Calculated properties

[r²SCAN] Ge3Si3N8 in Cc: total (electronic + ionic) dielectric constant = 8.4
[GGA-PBEsol] CdHgZn2S4 in I-4 (remark: doubtful): total (electronic + ionic) dielectric constant = 11.8
[GGA-PBEsol] Mg5S4Se in I4/mmm: total (electronic + ionic) dielectric constant = 15.8
[GGA-PBEsol] zirconium germanate in P4/nbm: total (electronic + ionic) dielectric constant = 21.1
[GGA-PBEsol] IrBiP in P21/c (remark: doubtful): total (electronic + ionic) dielectric constant = 46.0
[GGA-PBEsol] Cs4Cu3AgO4 in Fmm2 (remark: doubtful): total (electronic + ionic) dielectric constant = 8.5
[r2SCAN+D3(BJ)-ATM] KGaPH in P3m1: total (electronic + ionic) dielectric constant = 8.8
[r²SCAN] Cd2Si2As3P in C2: total (electronic + ionic) dielectric constant = 13.4
[GGA-PBEsol] sodium chloride: total (electronic + ionic) dielectric constant = 6.0; vs expt.: static permittivity = 6.12 (298 K, at 10 kHz)
[GGA-PBEsol] CaGaBSnO6 in R3: total (electronic + ionic) dielectric constant = 12.6
[GGA-PBEsol] Al2TeSe4 in I4/m: total (electronic + ionic) dielectric constant = 16.9
[GGA-PBEsol] Zn2AgF5 in Cmcm (remark: doubtful): total (electronic + ionic) dielectric constant = 8.7